formula & case & functional & remark & ground-state Bader charge of Rh [e] & Bader charge of Rh with the core hole (hole charge included) [e] \\
\hline
clean Rh(111) & surface Rh atom (bonded to 9 Rh, and to Zn of the adsorbate; level with the adsorbate-free surface's top heavy atom; one of 3 alike) beside reacted ZnMe2 (split into CH3Zn (on Rh) and CH3 (on Rh)), surface coverage 1.01 nm⁻² & r2SCAN on r2SCAN+rVV10 geometries & other products may be lower & -0.14 & -0.23 \\